Calculations on the reaction of the OH⁻ anion with Ge(SiH3)(OH)2–SiH3 (model compound for SiGe) that cleaves the Ge–Si linkage in water (3 extra explicit H2O, [etchant] = 1 M, associative pathway) with ωB97M-V/SMD//B3LYP-D4 (remark: this method missed its lab check) yield a ΔEel(separated reactants → reactant complex) of -58.5 kJ/mol, an electronic energy of TS1 (Ge–O bond formation and H transfer) relative to the separated reactants of -30.0 kJ/mol, a relative electronic energy of the first intermediate (adduct, separated reactants = 0) of -55.7 kJ/mol, a relative electronic energy of TS2 (Ge-Si scission, separated reactants as zero) of -2.3 kJ/mol, a relative electronic energy of the second intermediate (bond cleaved, new group at the center, separated reactants set to zero) of -0.9 kJ/mol and an electronic energy ΔE of the third TS (transfer of H) measured from the isolated reactants of 20.0 kJ/mol.
Calculations on the aqueous cleavage of the Si-O bond of SiF3-OH by OH⁻ (3 extra explicit H2O, [etchant] = 1 M, associative pathway) with ωB97M-V/SMD//B3LYP-D4 (remark: this method missed its lab check) yield a ΔEel(separated reactants → reactant complex) of -118.0 kJ/mol, a ΔEel(separated reactants → TS1, Si–O formation + 2 H transfers) of -66.8 kJ/mol, a relative electronic energy of the first intermediate (adduct, separated reactants = 0) of -158.3 kJ/mol, a relative electronic energy of TS2 (Si–O bond forming, separated reactants = 0) of -121.5 kJ/mol, an E_elec rel. to isolated reactants (2nd intermediate, adduct) of -126.1 kJ/mol and a relative electronic energy of TS3 (transfer of 2 H, separated reactants = 0) of -74.2 kJ/mol.
With ωB97M-V/SMD//B3LYP-D4, we obtain for the aqueous cleavage of the Si-O bond of Si(CH3)3-OH (a cluster model of a low-k organosilicate) by F⁻ (3 further explicit waters, etchant at 1 mol/L, associative path) (remark: this method missed its lab check) a ΔEel(separated reactants → reactant complex) of -39.4 kJ/mol, a TS1 electronic energy relative to the free reactants (Si-F bond forms) of 29.4 kJ/mol, a relative electronic energy of the adduct intermediate (separated reactants set to zero) of 12.9 kJ/mol, a relative electronic energy of TS2 (Si-O scission, separated reactants as zero) of 37.9 kJ/mol and an electronic energy of the product complex relative to the isolated reactants of 19.4 kJ/mol.
With ωB97M-V/SMD//B3LYP-D4, we obtain for H3PO4 attack on a Ga(OH)2(H2O)-AsH2 cluster representing GaAs with Ga–As bond rupture in aqueous medium (no further explicit waters, etchant at 1 mol/L, a path on which the metal first binds the new group) (remark: this method missed its lab check; includes the metal's uptake of water; the metal may hold too few waters) a ΔEel(separated reactants → reactant complex) of -94.6 kJ/mol, a TS1 electronic energy relative to the free reactants (Ga-O bond forms) of -63.7 kJ/mol, a first-intermediate electronic energy (after the metal binds a new group other than water, before bond cleavage) referenced to the reactants at infinite separation of -110.9 kJ/mol, an electronic energy of the second saddle point (3 H transferred) relative to the separated-reactant asymptote of -23.9 kJ/mol, an Eel(INT2) − Eel(separated reactants) with the bond intact and a new non-H2O ligand on the metal of -79.8 kJ/mol and an electronic energy of the product complex relative to the isolated reactants of -70.6 kJ/mol.
Calculations on H2SO4 attack on an In(OH)2(H2O)-AsH2 cluster representing InAs with In–As bond rupture in aqueous medium (3 additional explicit water molecules, 1 M preassociated etchant, incoming ligand binds to the metal first) with ωB97M-V/SMD//B3LYP-D4 (remark: this method missed its lab check; includes the metal's uptake of water; the metal may hold too few waters) yield a ΔEel(separated reactants → reactant complex) of -169.9 kJ/mol, a first-intermediate electronic energy (after the metal binds a new group other than water, before bond cleavage) referenced to the reactants at infinite separation of -176.5 kJ/mol, an electronic energy of the second saddle point (2 H transferred) relative to the separated-reactant asymptote of -69.1 kJ/mol, an Eel(INT2) − Eel(separated reactants) with the bond intact and a new non-H2O ligand on the metal of -129.8 kJ/mol, an electronic energy change from the separated reactants to the third transition state, in which a new In–O bond is formed of -114.8 kJ/mol and an electronic energy of the third intermediate relative to the separated reactants (with the bond whole and a new group other than water on the metal) of -120.7 kJ/mol.
Calculations on SiH-Si bond cleavage on model Si(111) (corner of a Si10 cage, H caps, etchant: HF2⁻, solvent: water) (3 extra explicit H2O, [etchant] = 1 M, associative pathway) with ωB97M-V/SMD//B3LYP-D4 (remark: this method missed its lab check) yield a ΔEel(separated reactants → reactant complex) of -24.7 kJ/mol, a ΔEel(separated reactants → TS1, Si–F formation + 2 H transfers) of 14.4 kJ/mol, a relative electronic energy of the adduct intermediate (separated reactants set to zero) of 2.8 kJ/mol, an electronic energy of the second transition state relative to the separated reactants (Si-Si breaks and H transfer) of 67.2 kJ/mol and an electronic energy of the product complex relative to the isolated reactants of -98.8 kJ/mol.
Calculations on the aqueous oxidation of the Ge-Si bond of GeF3-SiH3 (a cluster model of SiGe) by peracetic acid (3 further explicit waters, etchant at 1 mol/L, multistep oxidation) with ωB97M-V/SMD//B3LYP-D4 (remark: this method missed its lab check) yield a ΔEel(separated reactants → reactant complex) of -34.4 kJ/mol, an electronic energy of the first transition state relative to the separated reactants (Si-O forms, Ge-Si breaks and H transfer) of -28.9 kJ/mol, an electronic energy of the intermediate relative to the separated reactants (with the bond broken and nothing in its place) of -122.1 kJ/mol, an electronic energy of the second transition state relative to the separated reactants (2 Ge-O bonds form, O-O breaks and 2 H transfers) of -37.8 kJ/mol and an electronic energy of the product complex relative to the isolated reactants of -523.7 kJ/mol.
With ωB97M-V/SMD//B3LYP-D4, we obtain for the aqueous cleavage of the Al-N bond of [Al(OH)3-NH2]⁻ (a cluster model of AlN in an alkali) by H3PO4 (3 further explicit waters, etchant at 1 mol/L, a path on which the metal first binds the new group) (remark: this method missed its lab check; includes the metal's uptake of water; the metal may hold too few waters) a ΔEel(separated reactants → reactant complex) of -171.8 kJ/mol, a TS1 electronic energy relative to the free reactants (Al-O bond forms) of -164.1 kJ/mol, a ΔE_elec (separated reactants → INT, bond intact, new metal-bound group other than H2O) of -207.8 kJ/mol, a relative electronic energy of TS2 (Al-N scission, separated reactants as zero) of -165.8 kJ/mol and an electronic energy of the product complex relative to the isolated reactants of -212.7 kJ/mol.
With ωB97M-V/SMD//B3LYP-D4, we obtain for the aqueous hydrolysis of the Si-N bond of Si(NH2)3-NHSiH3 (Si3N4 cluster model) assisted by F⁻ (3 extra explicit H2O, [etchant] = 1 M, associative pathway) (remark: this method missed its lab check) a ΔEel(separated reactants → reactant complex) of -46.3 kJ/mol, a ΔEel(separated reactants → TS1, Si–O formation + 2 H transfers) of 29.6 kJ/mol, a relative electronic energy of the first intermediate (adduct, separated reactants = 0) of -56.7 kJ/mol, a ΔE(TS2, H transfer) relative to separated reactants of -13.6 kJ/mol, an E_elec rel. to isolated reactants (2nd intermediate, adduct) of -23.2 kJ/mol and an electronic energy ΔE of the third TS (transfer of H) measured from the isolated reactants of -20.8 kJ/mol.
Calculations on the aqueous cleavage of the Si-N bond of Si(NH2)2(OH)-NHSiH3 (a cluster model of silicon nitride) by water (helped by F⁻) (3 further explicit waters, etchant at 1 mol/L, associative path) with ωB97M-V/SMD//B3LYP-D4 (remark: this method missed its lab check) yield a ΔEel(separated reactants → reactant complex) of -54.4 kJ/mol, a TS1 electronic energy relative to the free reactants (Si-O bond forms) of -0.2 kJ/mol, a relative electronic energy of the first intermediate (adduct, separated reactants = 0) of -11.0 kJ/mol, an electronic energy of the second saddle point (2 H transferred) relative to the separated-reactant asymptote of 1.0 kJ/mol, an E_elec rel. to isolated reactants (2nd intermediate, adduct) of -75.5 kJ/mol and an electronic energy ΔE of the third TS (transfer of H) measured from the isolated reactants of -20.4 kJ/mol.
Calculations on the aqueous scission of the silicon–oxygen bond in Si(OH)3-OSi(OH)3 (a molecular model for SiO2) by H3PO4 in the presence of H3O⁺ (3 additional explicit water molecules, 1 M preassociated etchant, associative pathway) with ωB97M-V/SMD//B3LYP-D4 (remark: this method missed its lab check) yield a ΔEel(separated reactants → reactant complex) of -58.5 kJ/mol, an electronic energy of TS1 (Si–O bond formation and H transfer) relative to the separated reactants of -17.7 kJ/mol, a relative electronic energy of the adduct intermediate (separated reactants set to zero) of -50.7 kJ/mol, an E_elec of transition state TS2 (Si–O cleavage with 2-fold H transfer) relative to the sum of the isolated reactant energies of -2.1 kJ/mol and an electronic energy of the product complex relative to the isolated reactants of -44.8 kJ/mol.
With ωB97M-V/SMD//B3LYP-D4, we obtain for the aqueous oxidation of the Ge-H bond of GeH(GeH3)(OH)-H (a cluster model of germanium) by peracetic acid (3 further explicit waters, etchant at 1 mol/L, one-step oxidation) (remark: this method missed its lab check) a ΔEel(separated reactants → reactant complex) of -36.4 kJ/mol and an electronic energy of the product complex relative to the isolated reactants of -429.3 kJ/mol.